Simulation summary

We ran r²SCAN+rVV10 on GdRbTe4 (P4/nbm, tetragonal) and found that its average gadolinium spin moment with its induced spin polarisation included is 7 μB. We ran r²SCAN+U+rVV10 on K4VBr6 (R-3c) and found that its average vanadium spin moment with its induced spin polarisation included is 3 μB. When Al3Fe2Pd (P4/mmm, tetragonal) is calculated with DFT-r2SCAN (remark: With all its spins parallel, the crystal lies 37 meV per spin above this order in r2SCAN, which is far less than in the model. So its spins don't follow the model, and none of these values can be relied on), the average iron spin moment with its induced spin polarisation included is 1.77 μB. When Pb2NiPdO6 (R3) is calculated with r²SCAN+U, the average nickel spin moment with its induced spin polarisation included is 2 μB. When berthierite (FeSb2S4) (Pnma) is calculated with DFT-r2SCAN, the average iron spin moment with its induced spin polarisation included is 3.92 μB. We ran DFT-r2SCAN on Al10CaFe2 (Cmcm, orthorhombic) and found that its average iron spin moment with its induced spin polarisation included is 0.91 μB. We ran r²SCAN+U+rVV10 on C2H18MnN2O12S2 (P-1, triclinic) and found that its average manganese spin moment with its induced spin polarisation included is 5 μB. When BaCu2EuF2Se2 (P4mm, tetragonal) is calculated with r²SCAN+U, the average europium spin moment with its induced spin polarisation included is 6.99 μB.